Calculated properties

r2SCAN meta-GGA predicts that SiP2O7 (space group C2/c) (no spin) has a calculated band gap of 6.8 eV.
r²SCAN+rVV10 predicts that B5AsN4 (space group P-3m1) has a net magnetization of 0.0 μB/atom.
r2SCAN meta-GGA gives the (01-18) surface of NbCr2C2 (space group R-3m) a WF of 3.9 eV.
r2SCAN meta-GGA predicts that MgCu2Ag (space group P3m1) has a D_calc of 7.15 g/cm^3, an energy above the lowest-energy combination of other phases of 66 meV atom⁻¹, an energy of cohesion of 3.13 eV atom⁻¹ and a density of states at the Fermi energy of 0.32 per eV per atom.
r2SCAN meta-GGA gives Cu2IrO4 (space group P2/m) a ΔEf of -0.8 eV atom⁻¹.
HSE06 hybrid DFT predicts that MgBe7S8 (space group C2) has a calculated band gap of 4.1 eV.
r²SCAN+rVV10 predicts that the (110) surface of MgPtTe (space group F-43m) has a WF of 4.0 eV.
DFT (PBEsol) gives Co2TaAl (space group Fm-3m) a shear elastic modulus of 109 GPa and an E of 281 GPa.
r²SCAN+rVV10 gives OsSb2O7 (space group Cc) a D_calc of 7.82 g/cm^3, an energy above the lowest-energy combination of other phases of 30 meV atom⁻¹, an energy of cohesion of 4.77 eV atom⁻¹ and a density of states at the Fermi energy of 0.08 per eV per atom.
r2SCAN meta-GGA predicts that V2Al (space group I4/mmm) has a calculated band gap of 0.0 eV.
r²SCAN+U predicts that orthorhombic lanthanum titanium trioxide (space group Pnma) has a largest local moment of 0.65 μB, a spontaneous magnetization of 0.00 T and an energetic preference for ferromagnetism over the lowest-lying alternative ordering of -7 meV per magnetic atom. In experiments on LaTiO3 (Pnma), the ordered moment is 0.45 μB (for Ti, 10 K, G-type antiferromagnet, powder neutron diffraction). In experiments on LaTiO3 (phase not stated), the saturation moment per atom is 0.0014 μB (polycrystal, 4.2 K, weak ferromagnet, approximate value).
r²SCAN+rVV10 gives CuAuTa2Se5 (space group P2_1/m) a ΔEf of -0.7 eV atom⁻¹.
r²SCAN+rVV10 gives SrCaAu2As2 (space group Pmma) a D_calc of 8.01 g/cm^3, an energy above the lowest-energy combination of other phases of 10 meV atom⁻¹, an energy of cohesion of 3.99 eV atom⁻¹ and a density of states at the Fermi energy of 0.03 per eV per atom.
HSE06 hybrid DFT gives MgCN2 (space group Pnnm) a calculated smallest direct band-gap energy Eg,dir of 6.47 eV.
r²SCAN+rVV10 predicts that Au2WSiTe5 (space group P-4m2) has a net magnetization of 0.0 μB/atom.
HSE06 hybrid DFT gives K2SiB6As (space group R-3m) a calculated band gap of 2.2 eV.